DFT (r2SCAN) gives tin phosphide (SnP₂) (space group Pa3̄) a mean atomic volume of 21.1 Å3/atom.